At the DFT-r2SCAN level, (111) cleavage through a layer of substitutional Zr on Rh sites in Rh (metallic rhodium) [Fm3̄m] (1 Zr per 4 primitive in-plane unit cells (planar density 4.0 × 10¹⁴ cm⁻²), electrically neutral cell, fracture plane between layers initially 2.19 Å apart) (remark: r2SCAN probably overstates the clean faces' magnetism) shows a maximum atomic moment m_max at a rigid cleavage opening of 2.2 Å of 0.51 μ_B and a maximum local magnetic moment at large rigid separation of 0.50 μ_B.